First-principles data

Calculations on ZnSn2GeO4 (Cm) (-2.4% biaxial strain in the (100) plane) with DFT-PBE yield an elastic strain energy of 8.804 meV atom⁻¹ and a mean in-plane stress (negative in compression) of -3.446 GPa.
With DFT-PBEsol, we obtain for ordered Ge₀.₅Si₀.₅O₂ (C222₁) (+3% biaxial strain in the (001) plane) an elastic strain energy of 3.828 meV atom⁻¹ and a mean in-plane stress (negative in compression) of 1.486 GPa.
Calculations on 2H-WSe₂ (-0.75% biaxial strain in the (0001) plane) with GFN1-xTB (tight binding) yield an elastic strain energy of 1.352 meV atom⁻¹ and a mean in-plane stress (negative in compression) of -1.525 GPa.
Calculations on Zr₂Ti₂CoPt (C2/m) (+2% biaxial strain in the (100) plane) with EAM (force field) yield an elastic strain energy of 6.501 meV atom⁻¹ and a mean in-plane stress (negative in compression) of 2.876 GPa.
With PBE+D3(BJ), we obtain for NbW₂MoSe₈ (P3m1) (-2.4% biaxial strain in the (0001) plane) an elastic strain energy of 16.91 meV atom⁻¹ and a mean in-plane stress (negative in compression) of -5.665 GPa.
With DFT (LDA), we obtain for In3SbP2 (I-4m2) (-0.5% biaxial strain in the (110) plane) (remark: doubtful: it includes the strain energy of another functional's geometry) an elastic strain energy of -2.632 meV atom⁻¹.
With PET-MAD-S 1.6+D3(BJ) (machine-learned potential), we obtain for YScN₂ (C2/m) (+2% biaxial strain in the (001) plane) an elastic strain energy of 11.91 meV atom⁻¹ and a mean in-plane stress (negative in compression) of 7.078 GPa.
With PET-OMat-S (machine-learned potential), we obtain for Ag2Cd (Immm) (-1.2% biaxial strain in the (001) plane) an elastic strain energy of 1.924 meV atom⁻¹ and a mean in-plane stress (negative in compression) of -1.382 GPa.
With DFT-r2SCAN, we obtain for Si₂GeP₄ (P2₁/m) (+4.5% uniaxial strain along [001], other dimensions held) an elastic strain energy of 15.02 meV atom⁻¹ and a uniaxial stress (tension positive) of 4.864 GPa.
With PET-MAD-S 1.6 (machine-learned potential), we obtain for In₆SbAs₂P₃ (P31m) (-1% biaxial strain in the (0001) plane) an elastic strain energy of 2.132 meV atom⁻¹ and a mean in-plane stress (negative in compression) of -1.234 GPa.
With SevenNet-l3i5 (machine-learned potential), we obtain for Cd₂HgZnS₄ (P3m1) (-3% uniaxial strain along [11-20], other dimensions held) an elastic strain energy of 5.332 meV atom⁻¹ and a uniaxial stress (tension positive) of -2.329 GPa.
Calculations on WC-type CrC (P-6m2) (-2% biaxial strain in the (0001) plane) with MACE-MPA-0 (machine-learned potential) yield an elastic strain energy of 14.63 meV atom⁻¹ and a mean in-plane stress (negative in compression) of -15.77 GPa.
With DFT (LDA), we obtain for ordered Si₀.₅Ge₀.₂₅Sn₀.₂₅ (P3m1) (+2.25% uniaxial strain along [11-20], other dimensions held) an elastic strain energy of 4.959 meV atom⁻¹ and a uniaxial stress (tension positive) of 2.920 GPa.
With DFT-PBE, we obtain for ordered PbTe₀.₅S₀.₅ (R-3m) (+1% uniaxial strain along [11-20]) an elastic strain energy of 0.513 meV atom⁻¹ and a uniaxial stress (tension positive) of 0.525 GPa.
With SevenNet-0 (machine-learned potential), we obtain for MnFe2CoNi8 (C2/m) (+1% uniaxial strain along [100]) an elastic strain energy of 0.574 meV atom⁻¹ and a uniaxial stress (tension positive) of 1.668 GPa.
With DFT-PBE, we obtain for elpasolite Cs₂AgSbCl₆ (-2% uniaxial strain along [001]) an elastic strain energy of 0.995 meV atom⁻¹ and a uniaxial stress (tension positive) of -0.518 GPa.
With PET-OMat-S (machine-learned potential), we obtain for YNi₂Si₂ (I4/mmm) (+2% uniaxial strain along [001], other dimensions held) an elastic strain energy of 3.812 meV atom⁻¹ and a uniaxial stress (tension positive) of 4.099 GPa.
With PET-OMat-S+D3(BJ) (machine-learned potential), we obtain for a 2D form of HfZrS₂Se₂ (+1% biaxial strain in its plane) an elastic strain energy of 2.053 meV atom⁻¹ and an average in-plane stress σ2D (+ tensile, − compressive) of 0.826 N/m.
With PET-OMat-S (machine-learned potential), we obtain for TiVSi₄ (Amm2) (+3% uniaxial strain along [001]) an elastic strain energy of 6.147 meV atom⁻¹ and a uniaxial stress (tension positive) of 4.636 GPa.
Calculations on SnSiSe4 (C2) (+1% biaxial strain in the (001) plane) with MACE-MPA-0 (machine-learned potential) yield an elastic strain energy of 0.695 meV atom⁻¹ and a mean in-plane stress (negative in compression) of 0.329 GPa.
With DFT-PBEsol, we obtain for CuPt-ordered InGaSb2 (R3m) (-1% biaxial strain in the (0001) plane) an elastic strain energy of 2.017 meV atom⁻¹ and a mean in-plane stress (negative in compression) of -1.008 GPa.
Calculations on In₄Ga₃PAs₆ (R3m) (-1.5% uniaxial strain along [0001], other dimensions held) with PET-OMat-S (machine-learned potential) yield an elastic strain energy of 2.088 meV atom⁻¹ and a uniaxial stress (tension positive) of -1.670 GPa.
Calculations on high quartz (SiO₂) (+1% uniaxial strain along [1-100]) with BKS (force field) yield an elastic strain energy of 0.582 meV atom⁻¹ and a uniaxial stress (tension positive) of 1.348 GPa.
Calculations on W₂Mo₂S₅Se₃ (P3m1) (+3.6% biaxial strain in the (0001) plane) with PET-MAD-S 1.6+D3(BJ) (machine-learned potential) yield an elastic strain energy of 38.13 meV atom⁻¹ and a mean in-plane stress (negative in compression) of 8.365 GPa.